Relaxed structures from a DFT study of SiBr2CH3 adsorbed on Si/Ti-terminated C54-TiSi2(131) (axes a < b < c)

They can include metastable forms and reference structures, such as a clean host or a free molecule. Learned potentials proposed many of the starting structures, and made any amorphous part.

A slab (Br2CH3Si49Ti24), relaxed in rev-vdW-DF2 with the first 36 atoms held:
79
Lattice="11.2998 0 0 -0.3276 9.7828 0 0 0 25" pbc="T T F"
Ti 2.534 0.134 6.02
Si -0.004 1.211 6
Si 8.731 2.317 6.04
Ti 6.192 3.394 6.02
Si 3.653 4.472 6
Si 1.088 5.578 6.04
Ti 9.849 6.655 6.02
Si 7.311 7.733 6
Si 4.746 8.839 6.04
Si 6.667 0.95 6.575
Si 4.103 2.057 6.615
Ti 1.564 3.134 6.596
Si 10.325 4.211 6.575
Si 7.76 5.317 6.615
Ti 5.221 6.395 6.596
Si 2.682 7.472 6.575
Si 0.117 8.578 6.615
Ti 8.879 9.656 6.596
Si 4.083 0.167 8.302
Si 1.518 1.274 8.342
Ti 10.279 2.351 8.322
Si 7.74 3.428 8.302
Si 5.175 4.535 8.342
Ti 2.636 5.612 8.322
Si 0.098 6.689 8.302
Si 8.832 7.796 8.342
Ti 6.294 8.873 8.322
Si 8.189 1.013 8.918
Ti 5.651 2.09 8.898
Si 3.112 3.168 8.878
Si 0.547 4.274 8.918
Ti 9.308 5.351 8.898
Si 6.769 6.428 8.878
Si 4.204 7.535 8.918
Ti 1.666 8.612 8.898
Si 10.427 9.69 8.878
Si 0.524 2.379 10.644
Ti 6.695 4.596 10.638
Si 4.174 5.652 10.621
Si 7.829 8.915 10.62
Si 5.592 0.262 10.69
Ti 3.053 1.33 10.681
Si 9.267 3.506 10.671
Si 1.615 6.769 10.681
Ti 10.363 7.84 10.683
Ti 9.733 1.021 11.232
Si 7.206 2.155 11.191
Ti 2.11 4.293 11.181
Si 10.884 5.392 11.2
Ti 5.742 7.567 11.18
Si 3.244 8.664 11.18
Si 4.616 3.265 11.295
Si 8.262 6.531 11.252
Si 0.633 9.765 11.281
Si 8.259 4.575 12.765
Ti 7.134 0.267 12.884
Si 4.679 1.3 12.928
Ti 3.142 6.792 12.888
Si 0.69 7.755 12.906
Si 1.983 2.495 12.992
Ti 10.725 3.557 12.962
Si 5.636 5.736 12.951
Si 9.27 8.942 12.982
Si 0.039 0.989 13.438
Si 8.694 2.124 13.443
Ti 2.219 9.774 13.436
Si 3.628 4.303 13.5
Si 1.179 5.28 13.515
Si 7.195 7.575 13.481
Si 4.756 8.626 13.517
Ti 6.234 3.285 13.562
Ti 9.861 6.46 13.553
Si 9.809 3.993 15.282
Br 7.344 3.84 15.919
Br 9.806 6.508 16.073
H 10.402 2.291 16.947
C 10.487 3.389 16.935
H 0.252 3.66 16.991
H 9.954 3.808 17.798
